Task: estimate the DFT-PBEsol result for RhPd (#164).
Answer: resistivity times mean free path, ρλ (in the basal plane) 4.870 10⁻¹⁶ Ω m² and resistivity times mean free path, ρλ (along c) 5.726 10⁻¹⁶ Ω m²